DFT results

formula; theory; transition-state Pt–F bond length for the bond being broken [Å]; rigid-slab imaginary frequency at the first-order saddle point, given as a positive number [cm-1]; q_ads(TS), net Bader charge [e]; ZPE correction to the forward barrier [eV]
dissociation of adsorbed PtF3 into adsorbed PtF2 and an adsorbed F atom on Si-terminated PtSi(011) (axes b < a < c); rev-vdW-DF2; 2.59; 59; -1.70; -0.01